First-principles data

rhombohedral AlGa₂As₂Sb₅ (space group No. 160); DFT-HSE06; density of states N(E) averaged over approximately E_F ± 0.2 eV: 0.098 states/eV per atom
triclinic Al₂BaSiSe₆ (space group No. 1), (010)-plane biaxial strain: +2.4%; DFT-HSE06; lattice parameter a: 6.626 angstrom; unit-cell parameter b: 6.506 angstrom; length of lattice vector c: 6.899 angstrom; density ρ: 4.122 g/cm^3; average nearest-neighbor distance ⟨d_NN⟩: 2.438 angstrom; shortest bond length from Ba to its first coordination sphere: 3.486 angstrom